Simulation summary

formula, space group, theory, calculated E_g (direct) [eV], calculated E_g (with SOC) [eV]
HgGaF6, P-1, HSE06, 1.86, 1.73